DFT results

According to r2SCAN+rVV10, C10H8CdCl2N2 (C2/c) has a K/μ of 2.96, a longitudinal sound velocity vL of 3.26 km s⁻¹, a speed of sound (transverse waves) of 1.57 km s⁻¹, an average speed of sound of 1.77 km s⁻¹, a θD of 235 K and a lower limit of lattice thermal conductivity of 0.71 W/(m·K). At the DFT (r2SCAN) level, LaNb2Ru2 (I4/mmm) (remark: metallic, and in good metals electrons carry most of the heat) shows a K/μ of 4.50, a longitudinal sound velocity vL of 4.65 km s⁻¹, a speed of sound (transverse waves) of 1.92 km s⁻¹, an average speed of sound of 2.18 km s⁻¹, a θD of 235 K and a lower limit of lattice thermal conductivity of 0.62 W/(m·K).